DFT results

1. ZnTe (space group F-43m), As on Zn's site, charge +1: PBEsol (remark: from a small supercell, whose images affect the defect strongly) nearest-neighbor As–Te distance (4 Te atoms) 2.79 Å, stretching force constant between arsenic and each of its 4 nearest tellurium atoms 3.3 eV/Å²